DFT results

Nb5WCo4 in P4/mmm, +0.75% uniaxial strain along [001] / HSE / average volume per atom: 14 Å³/atom
KNbO3 in P4mm / GW (G₀W₀@r2SCAN) / calculated band gap: 2.9 eV
CrPt4RhP (chromium platinum rhodium phosphide) in P4/mmm / r²SCAN (remark: without LO-TO splitting) / highest optical phonon frequency at Γ: 340 cm-1
Pd3Cd4 intermetallic in Immm / MACE-MPA-0 (machine-learned potential) / lowest q = 0 optical phonon frequency ν_opt (minus sign if imaginary): 53.27 cm-1
NpGa3 in P4/mmm, +2.25% uniaxial strain along [110] / GGA-PBEsol (remark: not the ground state) / net spin moment: 0.0 μB/atom
Nb5In3 intermetallic in Cmmm / PET-OMAD-S (machine-learned potential) / E_f: 0.0 eV per atom
CrB-type manganese monoboride / r²SCAN / electronic density of states near the Fermi level (within about 0.2 eV): 0.296 states/eV per atom / mean Fermi velocity ⟨vF⟩: 3.458 10⁵ m/s / spin polarization around the Fermi energy: 2.25 % / max. atomic spin moment ms: 2.186 Bohr magnetons
CaMgSn2Al intermetallic in I-4m2 / optPBE-vdW / calculated band gap: 0.0 eV